Calculated properties

Formula	Space group	Case	Functional	Remark	Result
Cl-terminated Si$_{0.5}$Ge$_{0.5}$(100)-(2×1) (one Cl per dimer atom)	-	methylsilane adsorbed, 1.22 nm² cell, gas at 10 Pa	transition-state theory on rev-vdW-DF2//r2SCAN+rVV10	not checked against measurements; one random arrangement of the alloy	log10 of the equilibrium fractional coverage by the intact molecule, ignoring reactions (250 °C) -9.2
β-Si3N4(0001) with 6.0 NH2 and 6.0 NH per nm²	-	reaction N-H* + Si2H6 → N-SiH3* + SiH4 (first ligand exchange), 1.50 nm² cell	r2SCAN+rVV10	-	length of the new Si-N bond in the product 1.71 Å
wurtzite AlN	P63mc	Zn on Al's site next to a vacancy of N, in its lowest form at each charge	hybrid DFT (HSE06)	not checked against measurements	transition level above the valence band top at a hydrostatic volume change of -1.5% (+1/0) 1.344 eV; transition level above the valence band top at a hydrostatic volume change of +1.5% (+1/0) 1.529 eV; transition level above the valence band top at -2% biaxial strain in the (001) plane (+1/0) 1.420 eV; transition level above the valence band top at +2% biaxial strain in the (001) plane (+1/0) 1.465 eV; transition level above the valence band top at -1% strain under uniaxial stress along [100] in the most favourable orientation (+1/0) 1.440 eV; transition level above the valence band top at +1% strain under uniaxial stress along [100] in the most favourable orientation (+1/0) 1.441 eV
a-InGaZnO$_4$ cooled at a rate of 3 × 10¹² K/s	-	Ga atom (bonded to 4 O; 3.62 Å from the defect) at an O vacancy (charge +2; the missing O was bonded to 1 Ga and 2 Zn; nearest metals Ga at 2.0 Å, Zn at 2.1 Å, Zn at 2.7 Å, Ga at 3.1 Å and Ga at 3.1 Å)	DFT (r2SCAN)	not checked against measurements; a learned potential made the glass; the structure isn't a minimum in HSE06; includes a lasting rearrangement of the glass; without the cell's charged background, about 0.2 eV higher per unit of positive charge; with the core hole its sign may differ	initial-state Ga 1s binding-energy shift (relative to its element's mean in the defect-free film) -0.27 eV; initial-state Ga 1s binding-energy shift (relative to the same atom without the defect) -0.30 eV